DFT results

Q: What does rev-vdW-DF2 give for SiH₂Cl adsorbed on the Si-terminated TaSi₂(101̄2) surface pre-covered by 7.9 Br nm⁻² (slab area 1.53 × 10⁻¹⁴ cm² per cell) (remark: the surface itself rearranges; the layer rearranges into a higher form than its reference, and a lower one may exist; an adsorbed state may be short-lived; the layer has a lower arrangement that the search missed; may include a further rebuilding of the surface)?
A: The shortest bond from adsorbate Si to surface Si is 2.40 angstrom, the maximum Si-H bond length within the adsorbate is 1.49 angstrom and the length of the Si–Cl bond in the adsorbed state is 2.08 angstrom.

Task: estimate the PBEsol on HSE06 geometries result for a carbon substitutional on boron paired with a magnesium substitutional on boron in cubic boron nitride (charge +1, spin 1/2, about Cs symmetry, nucleus: Mg with 4 N at 1.83 to 1.85 Å, part of the defect, 1.85 Å from the atom with the most spin).
Answer: ²⁵Mg NQCC 7.71 MHz and ∫(ρ↑ − ρ↓) dV over the atom's Voronoi cell 0.022 electrons

Q: What does transition-state theory on PBEsol with r²SCAN+rVV10's prefactor give for a single Ag adatom on bare rutile TiO2(110) (remark: the same calculation in r2SCAN+rVV10 missed its lab check on barriers; the search for paths was incomplete; a saddle lies slightly off the traced path; depends on the slab's thickness)?
A: The jump rate per path along the easiest diffusion direction at 25 °C is 2.8e+08 s⁻¹, the jump rate per path along the easiest diffusion direction at 100 °C is 1.4e+09 s⁻¹, the jump rate per path along the easiest diffusion direction at 250 °C is 9.2e+09 s⁻¹ and the jump rate per path along the easiest diffusion direction at 400 °C is 2.6e+10 s⁻¹.

Q: What does DFT (PBEsol) give for ZrO₂ in the polar orthorhombic Pca2_1 phase ((101) film, +1% biaxial strain, homogeneous switching with exchange of the polar and spacer layers) (remark: the same calculation in r2SCAN+rVV10 missed its lab check; another path to the same state is lower; real films switch at far lower fields)?
A: The intrinsic Ec from the steepest slope of the path (forward) is 14.4 MV/cm and the intrinsic switching field from the maximum slope of the energy path, backward is 14.4 MV/cm.

Q: What does hybrid DFT (HSE06) give for a Ga dangling bond (back-bonds to two As and one O) near Al₂O₃ on In₀.₅Ga₀.₅As(001) with a cation-terminated surface (0.5 Å into the In0.5Ga0.5As from interface 2, the lower cation-terminated (001) face of In0.5Ga0.5As against Al2O3, total charge 0, reaction: Ga• + H2S → Ga-SH + H) (remark: one path at one site in one model; the dangling bond's spin starts on another atom; the released atom ends up bonded, not free; not checked against measurements)?
A: The forward reaction barrier is 1.01 eV, the back-reaction barrier, Eb,rev is 0.05 eV and the reaction energy (negative = exothermic) is 0.96 eV.

Task: estimate the RPBE//r²SCAN+rVV10 result for the etch step *NH2 + *NH → *N + NH3(g) (NH3 forming from NH2 and a neighbouring NH; once the site has reacted with 3 HBr) on bare AlN(10-10) (0.93 nm² cell) (remark: not checked against measurements; a better way to the gas may need less).
Answer: desorption energy E_des of the volatile product 0.68 eV

Task: estimate the r²SCAN molecular dynamics result for one impact of a neutral 25 eV Ar atom on amorphous SiO2 with 4.1 Si-CH3 per nm² (incident along the normal, on a line that passes 1.54 Å from O 3.2 Å below the top and 1.40 Å from O 5.8 Å below the top, slab at 0 K, depths below the host's highest atom, negative above it) (remark: the total energy wasn't well conserved; one trajectory, not a mean; a learned potential made the glass).
Answer: kinetic energy of the impinging particle at a simulation time of 1.2 fs 25.02 eV, kinetic energy of the impinging particle at a simulation time of 7.1 fs 25.02 eV, kinetic energy of the impinging particle at a simulation time of 13 fs 25.02 eV, kinetic energy of the impinging particle at a simulation time of 18.9 fs 25.03 eV, kinetic energy of the impinging particle at a simulation time of 24.8 fs 25.04 eV and kinetic energy of the impinging particle at a simulation time of 30.7 fs 24.83 eV

Task: estimate the DFT (r2SCAN) result for interstitial H near the interface of amorphous HfO2 on amorphous Al2O3 (2.7 Å into the amorphous HfO2 from interface 1, bonded to 1 O at charge +1, bonded to 2 Hf at charge -1) (remark: one site in one model; a metastable level in HSE06; the H stays a proton, with its electrons on the stack's own atoms; the same calculation in HSE06 missed its lab check).
Answer: (0/-1) charge transition level above the VBM of amorphous HfO₂ 1.40 eV

Q: What does optB88-vdW//rev-vdW-DF2 give for the reaction Al(N(CH3)2)(dmap)* → Al(N(CH3)2)* + dmap* on Al-terminated NiAl(100) (dmap: 1-dimethylamino-2-propoxide) (remark: this method puts whole depositions too far uphill)?
A: The surface reaction energy ΔE, each adsorbate in its own cell is 0.03 eV.

Task: estimate the DFT (r2SCAN) result for heavily doped Ge (Fd-3m) with Be substituting for 1.56% of the host atoms (6.8×10²⁰ cm⁻³) (neutral dopants arranged periodically, fixed undoped r2SCAN cell, without spin-orbit interaction, Ec evaluated at L) (remark: not checked against measurements).
Answer: hole–dopant scattering potential (rms matrix element × cell volume) for states 0.55 Å⁻¹ apart and 0.38 eV from the band edge 62 eV Å³

Q: What does DFT (r2SCAN) give for a nitrogen substitutional on oxygen paired with a phosphorus substitutional on silicon in hafnium silicate (space group I4₁/amd) (charge 0, Cs symmetry, local vibrational mode: the highest of 2, mainly a stretch of P-N) (remark: its lab check passed, but had no case like this)?
A: The harmonic wavenumber shift Δν for ¹⁵N-for-¹⁴N substitution at the defect's nitrogen atom is -26.1 cm^-1.

Task: estimate the r²SCAN on r²SCAN+rVV10 geometries result for a free-standing (-111) film of 6 cation layers cut from monoclinic (P21/c) Hf0.5Zr0.5O2 (Hf and Zr in alternate planes, 2×1 cell, bare, doped with 1 Si for Hf per 88 Å² cell, dopants in the second cation layer) (remark: the same calculation in r2SCAN+rVV10 missed its lab check).
Answer: silicon segregation energy ΔE_seg (zero at the film center, negative = more stable) -0.017 eV per Si

Q: What does DFT (r2SCAN) give for interstitial H next to interstitial O in monoclinic HfO2 (space group P21/c) (net spin 1 μB at charge -2 and 0 μB at charge -3, in a metastable form at charge -3) (remark: one charge is never the lowest (negative U); the pair isn't bound at some charges; the host also self-traps holes; such energies were too low in their lab check)?
A: The Eem for hole capture at q = -3 (vertical, if radiative) is 0.51 eV.

Q: What does DFT (PBEsol) give for Ti on C(111) diamond fully capped with H (one per top C atom), single-adatom limit (remark: the same calculation in r2SCAN+rVV10 missed its lab check on metal adatoms)?
A: The Eb of the adatom relative to the free atom (negative = bound) is -0.249 eV.

Q: What does DFT (r2SCAN) give for interstitial O at the Σ3 (112)[1-10] symmetric tilt grain boundary in diamond-cubic Si (most stable interstitial site, charge 0, one solute atom per 1.45 nm²) (remark: not checked against measurements)?
A: The energy of the segregated solute minus that of the solute on an interstitial site in bulk Si is -0.77 eV.

Task: estimate the transition-state theory on r²SCAN+rVV10 result for a single Ni adatom on Ir(111) under 1.5% of biaxial tension (remark: not checked against measurements; functionals disagree on its spin).
Answer: jump rate per path along the easiest diffusion direction at 25 °C 3.1e+07 s⁻¹, jump rate per path along the easiest diffusion direction at 100 °C 3.2e+08 s⁻¹, jump rate per path along the easiest diffusion direction at 250 °C 4.5e+09 s⁻¹ and jump rate per path along the easiest diffusion direction at 400 °C 1.9e+10 s⁻¹